ordered InTe0.5Se0.5 (P-3m1, no. 164), (0001) surface plane, slab: large by the study of adsorption in HSE06 (starting from r2SCAN+rVV10's structures) => ΔE_ads(CO) at the HSE06 level 0.01 eV
rock-salt SrO (Fm-3m), (100) surface by the study of adsorption in HSE06 (starting from r2SCAN+rVV10's structures) => ΔE_ads(CO) at the HSE06 level -0.74 eV
Sn2MnI6 (P-31m, no. 162), (0001) surface plane by the study of adsorption in HSE06 (starting from r2SCAN's structures) => ΔE_ads(CO) at the HSE06 level -0.01 eV
GaInTe (P3m1, no. 156), (01-11) surface plane by the study of adsorption in HSE06 (starting from r2SCAN's structures) (remark: on one of two sides that nearly tie) => ΔE_ads(CO) at the HSE06 level -0.01 eV
CuC2N3 (Cmcm, no. 63), (110) surface plane by the study of adsorption in HSE06 (starting from r2SCAN+rVV10's structures) => ΔE_ads(CO) at the HSE06 level -0.20 eV
OsRu3 (P63/mmc, no. 194), (0001) surface plane by the study of adsorption in HSE06 (starting from r2SCAN's structures) => ΔE_ads(CO) at the HSE06 level -2.131 eV
spiroffite-type Co2Te3O8, (111) surface plane by the study of adsorption in HSE06 (starting from r2SCAN's structures) => ΔE_ads(CO) at the HSE06 level -0.50 eV, ΔE_ads(H2O) at the HSE06 level -0.75 eV, CO adsorption energy minus H2O adsorption energy with the HSE06 hybrid functional 0.25 eV
Zn2CuPt (Pmmn, no. 59), (001) surface plane by the study of adsorption in HSE06 (starting from r2SCAN's structures) => ΔE_ads(CO) at the HSE06 level -0.753 eV